According to PBEsol+DMFT, B2 MnPd (space group Pm-3m) (remark: not the ground state) has a largest lasting moment of a d shell in the paramagnet of 3.977 μB and a largest instantaneous moment of a d shell of 4.053 μB.

At the HSE06 level, FePt2Ti (space group I4/mmm) shows a density of states within about 0.2 eV of the Fermi level of 0.328 states/eV per atom, a spin polarisation near the Fermi level of -6.39 % and a largest spin moment on one atom of 3.373 μB.

According to r2SCAN, the (010) surface of Rb2CuVS4 (space group Fddd) (6.6 Å film) has an electron affinity of 2.91 eV.

According to SevenNet-l3i5 (machine-learned potential), the (11-20) surface of Pd2Se6Te (space group P-31m) (6.7 Å film) has a surface energy of 0.02 J/m2.

According to r2SCAN, a neutral Ir vacancy (4-fold site) in Sr2Ir3AgGe4 (space group C222) (30-atom cell, from the pure elements) has a formation energy of 0.57 eV.

At the PBEsol level, Ni substituting for Al (Ni_Al) (next to 2 Al and 10 Pt) in Al3Pt5 (space group Pbam) (1 in 12) (remark: doubtful: the average over energy may be far from the value at the Fermi level itself, and can even change the other way) shows a density of states within about 0.4 eV of the Fermi level of 0.366 states/eV per atom.

According to AM05, the (110) surface of Pt4RhV5 (space group P4/mmm) (7.6 Å film) has a density of states within about 0.2 eV of the Fermi level of 1.389 states/eV per atom.

At the r²SCAN+rVV10 level, Sb substituting for Ge (site 2 of 2) in Co2Ge3O8 (space group C2/m) (1 in 6) shows a net spin moment of the cell of 11.09 μB and a largest spin moment on one atom of 2.500 μB.